Computed values

At the DFT-PBEsol level, Fe5GaAl2 (I4/mmm, tetragonal) shows an average DOS within approximately ±0.4 eV of the Fermi level of 1.018 states/eV per atom, a spin polarisation of the electronic states near the Fermi level of -29.25 % and a maximum site-projected spin moment of 2.207 μ_B.

According to DFT-PBEsol, the point defect V(Ag)^{0} (site 2 of 2) in Ag2GaSnSe4 (I-4, tetragonal) (periodic cell with 40 atoms) has an average DOS within approximately ±0.4 eV of the Fermi level of 0.164 states/eV per atom.

At the HSE12+SOC level, the NaLiZnSe2 (010) surface (C2/m, monoclinic) (thickness t = 8.1 Å) shows a valence band maximum below the vacuum level of 5.59 eV.

At the SevenNet-0 (machine-learned potential) level, the point defect Os(Fe) in V4FeGe3 (C2/c, monoclinic) (1 out of 4) shows a substitution energy of 0.35 eV.